{"compound": "Li3Zn", "space_group": "P4/mmm", "method": "r2SCAN", "remark": "doubtful", "mean Fermi velocity [10⁵ m/s]": 6.575}
{"compound": "RhMnHf2", "space_group": "P4/mmm", "system": "+1.6% uniaxial strain along [110]", "method": "r2SCAN", "remark": "doubtful", "mean Fermi velocity [10⁵ m/s]": 4.308}
{"compound": "In3Mg", "space_group": "Pm-3m", "method": "PBEsol+SOC", "remark": "doubtful", "mean Fermi velocity [10⁵ m/s]": 12.61}
{"compound": "AgMgCa", "space_group": "I4mm", "method": "SCAN", "mean Fermi velocity [10⁵ m/s]": 6.006}
{"compound": "ZnCu2Au", "space_group": "Pmmm", "method": "PBEsol", "mean Fermi velocity [10⁵ m/s]": 9.818, "shear modulus (Hill average) [GPa]": 38.55, "Young's modulus (Hill average) [GPa]": 106.7, "Drude plasma energy (mean over directions) [eV]": 8.069, "resistivity times mean free path, ρλ (mean over directions) [10⁻¹⁶ Ω m²]": 8.474, "Poisson's ratio (Hill average)": 0.384}
{"compound": "Ca2Pd", "space_group": "I4/mmm", "method": "PBEsol", "mean Fermi velocity [10⁵ m/s]": 4.624, "shear modulus (Hill average) [GPa]": 17.25, "Young's modulus (Hill average) [GPa]": 43.88, "elastic constant C11 [GPa]": 72.80, "elastic constant C12 [GPa]": 16.91, "elastic constant C13 [GPa]": 18.30}
{"compound": "CoPtO2", "space_group": "R-3m", "system": "+1.2% biaxial strain in the (0001) plane", "method": "PBEsol", "mean Fermi velocity [10⁵ m/s]": 6.752, "energy relative to the unstrained cell [meV/atom]": 3.965, "mean in-plane stress, positive in tension [GPa]": 5.234}
{"compound": "MgZr3", "space_group": "Pmmm", "method": "LDA", "remark": "doubtful", "mean Fermi velocity [10⁵ m/s]": 2.489}